DFT results

| crystal | symmetry | method | calculated direct band gap [eV] | expt. |
|---|---|---|---|---|
| SnSc₂Te₄ | I4̄m2, no. 119 | r²SCAN+rVV10 | 0.652 | - |
| MgCd₂Sn₂S₅ | R3̄m, no. 166 | DFT-LDA | 0.586 | - |
| Pb2Lu2ZnW2O12 | R-3 | WC | 2.496 | - |
| hexagonal CrSi₂ | - | r²SCAN50 | 4.335 | smallest direct gap = 0.67 eV (optical absorption) |